Simulation summary

crystal	symmetry	system	method	formation enthalpy [eV]
Zr2TiPdNi3As4	P1	neutral H interstitial, 33-atom cell, from the pure elements	r2SCAN meta-GGA	0.62
Ga₃La₂PdZn₄	P-4m2	neutral palladium antisite on the zinc site (site 3 of 3), 30-atom cell, from the pure elements	PET-OMat-S (machine-learned potential)	-0.33